Computed values

gas-phase dissociation TeMe(NHtBu)⁺ → TeMe + NHtBu⁺ (rearranged) by ωB97M-V//ωB97X-D3(BJ) (remark: not checked against measurements; the ion is at best metastable) => dissociation energy (T = 0 K) -0.26 eV
the gas-phase dissociation Mn(SiH3)(CO)4⁻ → Mn(SiH3)(CO)3⁻ + CO by ωB97M-V//ωB97X-D3(BJ) (remark: not checked against measurements; the double hybrid and the other functionals disagree; far from the other functionals; a ground state's spin is unsure; spin-contaminated) => dissociation energy (T = 0 K) 1.89 eV
gas-phase dissociation NiH(iPr-amd)⁻ → NiH⁻ + iPr-amd, iPr-amd: N,N'-diisopropylacetamidinato by ωB97M-V//ωB97X-D3(BJ) (remark: not checked against measurements; a ground state's spin is unsure) => dissociation energy (T = 0 K) 3.71 eV
gas-phase dissociation PtMe3(NH2)⁻ → PtMe3⁻ + NH2 by ωB97M-V//ωB97X-D3(BJ) (remark: not checked against measurements) => dissociation energy (T = 0 K) 2.09 eV